Computed values

TiC in Fm-3m, interstitial Cl, another low site, Cl takes a site of C and pushes that atom out, Cl next to 6 Ti and 5 C, host C displaced off the lattice sites, 0.05 Å from the nearest ideal C site by DFT (r2SCAN) => Cl vibrational energy ħω (lowest of three modes, frozen host lattice) 42 meV, ħω_2 of Cl in the frozen host (ω_1 ≤ ω_2 ≤ ω_3) 44 meV, energy of the highest of the three local vibrational modes of Cl in a frozen host lattice 45 meV
Mo3Si in Pm-3n, No. 223, Cl_i diffusion, at the highest-energy saddle point for 3D diffusion, Cl coordinated by 3 Mo and 2 Si by DFT (r2SCAN) => lower vibrational energy ħω of Cl perpendicular to the migration path (host atoms fixed) 55 meV, ħω of Cl (stiffer of two modes perpendicular to the path, fixed host) 55 meV